Calculations on Rb2CeI6 in P21/c with r2SCAN+rVV10 yield an occupied I 5p band centre relative to the VBM of -1.01 eV.